Calculated properties

With LAK on r2SCAN geometries, we obtain for an O atom (bonded to 2 In and 1 Ga at 1.83 to 2.43 Å) in amorphous indium gallium zinc oxide with an atomic ratio of In:Ga:Zn = 3:1:2 (quenched structure 3, no defects) (remark: such values missed their lab check; a learned potential made the glass) a C_Q (e²qQ/h) of ¹⁷O of 5.64 MHz.
With optB88-vdW//rev-vdW-DF2, we obtain for the reaction AlCpCl2* → AlCl2* + (Cp)* on Al/Sc-terminated Al3Sc(111) (remark: this method puts whole depositions too far uphill) a surface reaction energy ΔE, each adsorbate in its own cell of -0.59 eV.
Calculations on aqueous-phase [Zn(C4H5O6)(H2O)4]+ (octahedral, singlet, ligand bound by 1 alcohol OH and 1 carboxyl O, protonated at alcohol O, carboxyl O and coordinated alcohol O; ligand, in any protonation state: L-tartrate) with B3LYP-D4/C-PCM with no outer waters yield a highest normal-mode frequency (harmonic) of 3826 cm-1.
Calculations on the gas-phase dissociation TiCl3(NH3) → TiCl2(NH3) + Cl with PBE0-D3(BJ)//ωB97X-D3(BJ) (remark: not checked against measurements) yield a bond dissociation energy (BDE) at 0 K of 4.44 eV.